First-principles data

With r2SCAN+rVV10, we obtain for C3HClS3 (P21/c) an electron m* (∥ b) of 2.0 m₀, an electron effective mass m* along a direction tilted 33° from the reciprocal axis a* of 3.4 m₀ and an electron effective mass me* at 18° to [101̄] of 4.3 m₀.
With r2SCAN+U, we obtain for Mn₂SiF₈ (C2/m, no. 12) an electron effective mass me* at 27° to [101] of 0.53 m₀, an electron m* (∥ b) of 0.55 m₀ and an electron effective mass me* at 12° to [101̄] of 0.57 m₀.
With r2SCAN+rVV10, we obtain for C14H7N4O12Rb (P-1) an electron effective mass me* at 20° from the (001) normal of 6.2 m₀, an effective mass mn* for electrons 18° away from the a axis of 18 m₀ and an electron effective mass me* at 23° to [11̄0] of 38 m₀.
Calculations on CsNa2AgCl4 (Cmcm) with r2SCAN+rVV10 yield an a-axis electron effective mass of 0.42 m₀, an electron m* (∥ b) of 0.47 m₀ and a me*[001] of 0.50 m₀.
With r2SCAN+rVV10, we obtain for VS₂ (R3m, no. 160) an effective mass of electrons in the (001) plane of 1.2 m₀.
With DFT-r2SCAN, we obtain for TcLaO₄Cl (C2/m, no. 12) an a-axis electron effective mass of 2.1 m₀, an electron m* (∥ b) of 3.3 m₀ and an electron effective mass perpendicular to the ab plane of 9.2 m₀.
With DFT-r2SCAN, we obtain for Zn₂SrAs₂ (Pnma, no. 62) an electron m* (∥ b) of 0.12 m₀, an a-axis electron effective mass of 0.85 m₀ and a me*[001] of 0.93 m₀.
With r2SCAN+rVV10, we obtain for Sn₅Rb₆I₆F₁₀ (C2/m, no. 12) an electron m* (∥ b) of 0.093 m₀ and a me*[001] of 14 m₀.